- neutral He atom interacting with a neutral Sb atom in vacuum, lowest electronic state found, the interaction energy over the bare nuclei's repulsion: scalar-relativistic r2SCAN (remark: not checked against measurements) screening function at an interatomic distance of 1.4 Å 0.00491, screening function at an interatomic distance of 1.5 Å 0.00395, screening function at an interatomic distance of 1.6 Å 0.00334, screening function at an interatomic distance of 1.8 Å 0.00272, screening function at an interatomic distance of 2 Å 0.00194, screening function at an interatomic distance of 2.2 Å 0.00124
- neutral C atom interacting with a neutral Cl atom in vacuum, lowest electronic state found, the interaction energy over the bare nuclei's repulsion: scalar-relativistic r2SCAN (remark: not checked against measurements) screening function at an interatomic distance of 0.35 Å 0.175, screening function at an interatomic distance of 0.4 Å 0.142, screening function at an interatomic distance of 0.45 Å 0.118, screening function at an interatomic distance of 0.5 Å 0.0993, screening function at an interatomic distance of 0.6 Å 0.0736, screening function at an interatomic distance of 0.7 Å 0.0544
- neutral Cr atom interacting with a neutral Hf atom in vacuum, lowest electronic state found, the interaction energy over the bare nuclei's repulsion: scalar-relativistic r2SCAN (remark: not checked against measurements; lacks spin-orbit coupling, which matters here) screening function at an interatomic distance of 1.6 Å 0.000216, screening function at an interatomic distance of 1.8 Å 5.27e-06, screening function at an interatomic distance of 2 Å -6.01e-05
- neutral Al atom interacting with a neutral Ag atom in vacuum, lowest electronic state found, the interaction energy over the bare nuclei's repulsion: scalar-relativistic r2SCAN (remark: not checked against measurements) screening function at an interatomic distance of 1.1 Å 0.00783, screening function at an interatomic distance of 1.2 Å 0.00535, screening function at an interatomic distance of 1.3 Å 0.00365, screening function at an interatomic distance of 1.4 Å 0.00248, screening function at an interatomic distance of 1.5 Å 0.00163, screening function at an interatomic distance of 1.6 Å 0.00101
- neutral He atom interacting with a neutral Hf atom in vacuum, lowest electronic state found, the interaction energy over the bare nuclei's repulsion: scalar-relativistic r2SCAN (remark: not checked against measurements; lacks spin-orbit coupling, which matters here) screening function at an interatomic distance of 1.2 Å 0.00524, screening function at an interatomic distance of 1.3 Å 0.00364, screening function at an interatomic distance of 1.4 Å 0.00252, screening function at an interatomic distance of 1.5 Å 0.00176, screening function at an interatomic distance of 1.6 Å 0.00124, screening function at an interatomic distance of 1.8 Å 0.000696
- an isolated pair of neutral As and Kr atoms, lowest electronic state found, the interaction energy over the bare nuclei's repulsion: scalar-relativistic r2SCAN (remark: not checked against measurements) screening function at an interatomic distance of 2.2 Å 0.000307, screening function at an interatomic distance of 2.4 Å 0.000254, screening function at an interatomic distance of 2.6 Å 0.000154, screening function at an interatomic distance of 2.8 Å 9.05e-05, screening function at an interatomic distance of 3 Å 5.15e-05, screening function at an interatomic distance of 3.25 Å 2.37e-05
- an isolated pair of neutral Al and As atoms, lowest electronic state found, the interaction energy over the bare nuclei's repulsion: scalar-relativistic r2SCAN (remark: not checked against measurements) screening function at an interatomic distance of 0.5 Å 0.0698, screening function at an interatomic distance of 0.6 Å 0.0486, screening function at an interatomic distance of 0.7 Å 0.0326, screening function at an interatomic distance of 0.8 Å 0.0221, screening function at an interatomic distance of 0.9 Å 0.0154, screening function at an interatomic distance of 1 Å 0.0111
- neutral Sb atom interacting with a neutral Tl atom in vacuum, lowest electronic state found, the interaction energy over the bare nuclei's repulsion: scalar-relativistic r2SCAN (remark: not checked against measurements) screening function at an interatomic distance of 0.9 Å 0.00848, screening function at an interatomic distance of 1 Å 0.00599, screening function at an interatomic distance of 1.1 Å 0.00420
- neutral Sb atom interacting with a neutral I atom in vacuum, lowest electronic state found, the interaction energy over the bare nuclei's repulsion: scalar-relativistic r2SCAN (remark: not checked against measurements) screening function at an interatomic distance of 1.4 Å 0.00230, screening function at an interatomic distance of 1.5 Å 0.00168, screening function at an interatomic distance of 1.6 Å 0.00122, screening function at an interatomic distance of 1.8 Å 0.000578, screening function at an interatomic distance of 2 Å 0.000204, screening function at an interatomic distance of 2.2 Å -5.43e-06
- neutral Be atom interacting with a neutral Pd atom in vacuum, lowest electronic state found, the interaction energy over the bare nuclei's repulsion: scalar-relativistic r2SCAN (remark: not checked against measurements) screening function at an interatomic distance of 0.4 Å 0.112, screening function at an interatomic distance of 0.45 Å 0.0906, screening function at an interatomic distance of 0.5 Å 0.0744, screening function at an interatomic distance of 0.6 Å 0.0517, screening function at an interatomic distance of 0.7 Å 0.0361, screening function at an interatomic distance of 0.8 Å 0.0248
- an isolated pair of neutral O and Sr atoms, lowest electronic state found, the interaction energy over the bare nuclei's repulsion: scalar-relativistic r2SCAN (remark: not checked against measurements) screening function at an interatomic distance of 0.15 Å 0.345, screening function at an interatomic distance of 0.2 Å 0.269, screening function at an interatomic distance of 0.25 Å 0.216, screening function at an interatomic distance of 0.3 Å 0.171, screening function at an interatomic distance of 0.35 Å 0.136, screening function at an interatomic distance of 0.4 Å 0.109
- neutral Al atom interacting with a neutral Zr atom in vacuum, lowest electronic state found, the interaction energy over the bare nuclei's repulsion: scalar-relativistic r2SCAN (remark: not checked against measurements; r2SCAN's free Zr atom has a configuration that isn't the lowest in CCSD(T)) screening function at an interatomic distance of 1.5 Å 0.00267, screening function at an interatomic distance of 1.6 Å 0.00186, screening function at an interatomic distance of 1.8 Å 0.000788, screening function at an interatomic distance of 2 Å 0.000176, screening function at an interatomic distance of 2.2 Å -0.000307, screening function at an interatomic distance of 2.4 Å -0.000588
- neutral Be atom interacting with a neutral Y atom in vacuum, lowest electronic state found, the interaction energy over the bare nuclei's repulsion: scalar-relativistic r2SCAN (remark: not checked against measurements) screening function at an interatomic distance of 0.1 Å 0.478, screening function at an interatomic distance of 0.125 Å 0.412, screening function at an interatomic distance of 0.15 Å 0.358, screening function at an interatomic distance of 0.2 Å 0.276, screening function at an interatomic distance of 0.25 Å 0.223, screening function at an interatomic distance of 0.3 Å 0.185
- neutral S atom interacting with a neutral Se atom in vacuum, lowest electronic state found, the interaction energy over the bare nuclei's repulsion: scalar-relativistic r2SCAN (remark: not checked against measurements) screening function at an interatomic distance of 1.8 Å -0.000738, screening function at an interatomic distance of 2 Å -0.00109
- an isolated pair of neutral Se and I atoms, lowest electronic state found, the interaction energy over the bare nuclei's repulsion: scalar-relativistic r2SCAN (remark: not checked against measurements) screening function at an interatomic distance of 1.3 Å 0.00324, screening function at an interatomic distance of 1.4 Å 0.00233, screening function at an interatomic distance of 1.5 Å 0.00163, screening function at an interatomic distance of 1.6 Å 0.00109, screening function at an interatomic distance of 1.8 Å 0.000397, screening function at an interatomic distance of 2 Å 2.77e-05
- an isolated pair of neutral N and Ta atoms, lowest electronic state found, the interaction energy over the bare nuclei's repulsion: scalar-relativistic r2SCAN (remark: not checked against measurements) screening function at an interatomic distance of 0.5 Å 0.0517, screening function at an interatomic distance of 0.6 Å 0.0341, screening function at an interatomic distance of 0.7 Å 0.0223